Si5GeC4 in Cm
functional: PET-OMAD-S (machine-learned potential)
remark: doubtful: the cell and its end members may not have kept one structure
enthalpy of mixing ΔH_mix from the Cm end members Si3C2 and Ge3C2: 35.65 meV/atom

yttrium oxytelluride in I4/mmm, Y-site Pb (Pb_Y), doped with 10% lead
functional: DFT-r2SCAN
lattice constant a: 3.939 Å
c: 12.71 Å
mean dopant-site bond length (CN = 4): 2.425 Å
change in cell volume per atom: 2.759 %

Sc2InAlN4 in P3m1, (11-20) surface, 5.2 Å thin film
functional: DFT-PBE
surface energy: 1.43 J/m^2

RuNiSi4 in P4/mmm, (1 0 1) surface, 9.5 Å thin film
functional: DFT-PBEsol
workfunction: 5.05 eV

HfPtSe3Te in P3m1, Zr substituting for Hf, 1 in 4
functional: DFT-PBE
remark: doubtful: it includes the strain energy of another functional's geometry
substitution energy: 0.01 eV

W2MoSi6 in C2/m, (1 0 0) surface, 11.8 Å thin film
functional: DFT-PBE
surface energy: 2.43 J/m^2

Ta4Se5S3, two-dimensional crystal
functional: PET-OMat-S (machine-learned potential)
remark: doubtful: the cell and its end members may not have kept one structure
E_mix (reference: TaS2 and TaSe2 sheets of the same type): -5.035 meV/atom

silicon diselenide in Ibam, Si-site B (B_Si), doped with 8.33% boron
functional: DFT-HSE06
calculated largest gap near EF: 1.779 eV
calculated HOMO-LUMO gap: 0.375 eV
cell spin magnetic moment: 1 μ_B
maximum site-projected spin moment: 0.132 μ_B
observed: undoped SiSe2 (phase not stated): band gap = 2.4 eV

BiSb3Se2Te4 in Cm, two-dimensional crystal, layer count 1
functional: RPBE+D3
valence band maximum below the vacuum level: 4.72 eV

NaLi3F4 in Pm-3m
functional: PET-OMat-S+D3(BJ) (machine-learned potential)
mean atomic volume: 9.4 A^3/atom

aluminum in Fm-3m, neutral C at an interstitial site (C_i), 27-atom supercell
functional: AM05
density of states N(E) averaged over approximately EF ± 0.4 eV: 0.399 states/eV per atom

TaTiRu3Co3 in P4mm
functional: revTPSS
density of states N(E) averaged over approximately EF ± 0.4 eV: 1.200 states/eV per atom